First-principles data

intermetallic MoZn7 (Fm-3m), r2SCAN-relaxed structure by r²SCAN -> average Fermi velocity 6.54 ×10⁵ m/s
isolated system of one neutral indium atom and one neutral barium atom, lowest-energy state found, μ > 0 for Ba(δ+) polarity by scalar-relativistic r²SCAN -> dipole moment with the atoms 2.4 Å apart 2.33 D, dipole moment with the atoms 2.6 Å apart 3.63 D, dipole moment with the atoms 2.8 Å apart 4.61 D
wurtzite GaN (P63mc), vacancy of Ga next to interstitial H, charge +1, spin 3/2, about Cs symmetry, nucleus: N with 3 Ga at 1.94 to 1.95 Å, with the most spin, mean of 3 alike by r²SCAN on HSE06 geometries (remark: a state with opposed spins is lower; the ground state is unsure; in a test radical the isotropic part was over 25% off the all-electron value) -> isotropic hyperfine parameter A_iso of ¹⁴N 19.1 MHz, ¹⁴N anisotropic hyperfine constant b (A∥ = a + 2b) 12.5 MHz
strontium copper antimonide (SrCu2Sb2) (P4/nmm), r2SCAN-relaxed structure by r²SCAN -> average Fermi velocity 8.72 ×10⁵ m/s